First-principles data

AgAuBr₃Cl (Cc, monoclinic) / PBEsol+D3 (remark: doubtful: it includes the strain energy of another functional's geometry) / energy of mixing from AgAuCl4 and AgAuBr4 in the C2/c structure 6.024 meV/atom